{"compound": "LiSeAsS", "space_group": "Pm, No. 6", "method": "PBEsol", "average distance from As to the nearest atom [angstrom]": 2.200}